chalcopyrite CuAlSe2 [I-42d, #122], tellurium incorporated on the aluminum sublattice, 1/8 substitution; PET-OMat-S (machine-learned potential); substitution energy: 3.3 eV
PdAl5 [I4/mcm], Sn substituting for Al (9-fold site), 1 in 40; optB88-vdW (remark: doubtful: it includes the strain energy of another functional's geometry); substitution energy: 0.5 eV
Mg15Y [P-6m2, #187], copper incorporated on the magnesium sublattice (site 1 of 5), 1/45 substitution; LDA (remark: doubtful: it includes the strain energy of another functional's geometry); substitution energy: 0.6 eV
ZrCo2Zn [P4/mmm, #123], magnesium incorporated on the zinc sublattice, 1/8 substitution; GGA-PBEsol; substitution energy: 0.7 eV
SiSn [P1], N substituting for Sn (next to 2 Si and 2 Sn), 1 in 16; r²SCAN; substitution energy: 0.4 eV
V6RuCo [Pm-3, #200], iridium incorporated on the cobalt sublattice, 1/4 substitution; r²SCAN; substitution energy: -1.7 eV
antiperovskite Ba3SnO [Pm-3m], As substituting for O, 1 in 8; r²SCAN (remark: doubtful); substitution energy: 4.9 eV
AlB2 [P6/mmm], Cu substituting for Al, 1 in 8; HSE (remark: doubtful: it includes the strain energy of another functional's geometry); substitution energy: 0.5 eV
Cu4Ga3AlSe8 [P1, #1], arsenic incorporated on the selenium sublattice (site 4 of 8), 1/16 substitution; HSE (remark: doubtful: it includes the strain energy of another functional's geometry); substitution energy: 1.8 eV
Ba2MgAl3Ge4 [C222], Ga substituting for Al (5-fold site), 1 in 9; HSE; substitution energy: 0.0 eV
FeRhNi6 [P4/mmm, #123], ruthenium incorporated on the iron sublattice, 1/4 substitution; LDA (remark: doubtful: it includes the strain energy of another functional's geometry); substitution energy: 0.7 eV
AuInTe2 [P2_1, #4], arsenic incorporated on the tellurium sublattice (4-fold site), 1/16 substitution; GGA-PBEsol; substitution energy: 0.6 eV
MgCd3Hg2Te6 [P1, #1], phosphorus incorporated on the tellurium sublattice (site 1 of 6), 1/12 substitution; PET-OMat-S (machine-learned potential); substitution energy: 1.3 eV
VIrCoGa [F-43m, #216], gold incorporated on the cobalt sublattice, 1/8 substitution; r²SCAN; substitution energy: 1.8 eV
Zr3Nb2CN4 [Cm, #8], tungsten incorporated on the niobium sublattice (next to 3 C and 3 N), 1/6 substitution; r2SCAN+SOC; substitution energy: 1.9 eV
RhSi3As2 [P1], Pt substituting for Rh (site 2 of 2), 1 in 6; r2SCAN-L (remark: doubtful: it includes the strain energy of another functional's geometry); substitution energy: 0.3 eV
Ti2Ag [I4/mmm], Si substituting for Ti, 1 in 18; GGA-PBEsol; substitution energy: -0.8 eV
Li3VOF5 [P1, #1], iron incorporated on the vanadium sublattice, 1/4 substitution; HSE (remark: doubtful: the cell isn't fully relaxed); substitution energy: 4.9 eV
SrBi2O4 [C2/m], Lu substituting for Sr, 1 in 4; r2SCAN+D3(BJ); substitution energy: -0.5 eV
gamma2-Mn5Al8 [R3m, #160], palladium incorporated on the manganese sublattice (next to 6 Al and 6 Mn), 1/10 substitution; HSE; substitution energy: -2.0 eV
A15 Nb3Rh, nickel incorporated on the rhodium sublattice, 1/8 substitution; PET-OMat-S (machine-learned potential); substitution energy: 0.9 eV
Nb2V3Fe [R-3m, #166], zinc incorporated on the iron sublattice, 1/4 substitution; LDA (remark: doubtful: it includes the strain energy of another functional's geometry); substitution energy: 1.0 eV
Nb3Te2 [I4/mmm, #139], phosphorus incorporated on the tellurium sublattice, 1/10 substitution; PET-OMat-S (machine-learned potential) (remark: doubtful: it includes the strain energy of another functional's geometry); substitution energy: -0.3 eV
Ni2VPO7 [Cm, #8], palladium incorporated on the nickel sublattice, 1/6 substitution; r2SCAN+rVV10 (remark: doubtful: it includes the strain energy of another functional's geometry); substitution energy: 2.4 eV
Au7Al3 [P6_3mc, #186], mercury incorporated on the aluminum sublattice, 1/12 substitution; HSE; substitution energy: 1.0 eV
CoNi2Ga6 [P-3m1], Au substituting for Ni, 1 in 8; GGA-PBEsol (remark: doubtful); substitution energy: 0.3 eV
Fe2B [I4/mcm, #140], titanium incorporated on the iron sublattice, 1/16 substitution; PET-OMat-S (machine-learned potential); substitution energy: -0.6 eV
TiMo5Al2 [R-3m, #166], gallium incorporated on the aluminum sublattice, 1/8 substitution; GGA-PBEsol; substitution energy: 0.2 eV
V3Al [P4/mmm, #123], titanium incorporated on the vanadium sublattice (9-fold site), 1/24 substitution; HSE; substitution energy: -0.1 eV
TiSnS4 [I-4], Ga substituting for Ti, 1 in 5; r²SCAN; substitution energy: 3.0 eV
BaYB12 [Fm-3m, #225], lanthanum incorporated on the barium sublattice, 1/4 substitution; r2SCAN+SOC; substitution energy: -0.8 eV
ScInN2 [C2/c, #15], silicon incorporated on the nitrogen sublattice (next to 3 In and 3 Sc), 1/16 substitution; r²SCAN; substitution energy: 6.1 eV